{"formula": "V11Mo intermetallic", "sg": "No. 71", "case": "(001) face, film thickness 6.3 Å", "xc": "r2SCAN", "surface energy [J/m2]": 2.78}